{"formula": "fluorinated hexagonal (wurtzite) ZnO(10-10) with a surface F density of 11.9 nm⁻²", "case": "surface Zn atom (bonded to 2 F and O, and to I of the adsorbate; 1.3 Å below the adsorbate-free surface's top heavy atom) beside reacted SiH2I2 (split into FH2ISi (with F from the slab, with no bond to the surface) and I (on Zn)), θ = 0.75 nm⁻²", "xc": "r2SCAN+rVV10", "remark": "the surface is metastable, as it has a lower form; other products may be lower", "shortest Zn-F bond distance [Å]": 1.95, "longest Zn-F bond distance [Å]": 2.04, "Zn–O bond length [Å]": 1.99, "distance from surface Zn to the bonded I atom of the adsorbate [Å]": 2.56}